DFT results

According to HSE06, InAl3AsSb3 in P3m1 has a theoretical band gap of 0.27 eV.
At the HSE06 level, La2P in Pnnm shows an energy of formation of -1.11 eV per atom.
According to r2SCAN, InAl5N4As2 in R3 (+1.6% biaxial strain in the (0001) plane) (remark: without LO-TO splitting) has a top optical phonon of 777 cm⁻¹.
According to r2SCAN, Sn4GePb3 in Pmm2 (remark: without LO-TO splitting) has a top optical phonon of 195 cm⁻¹.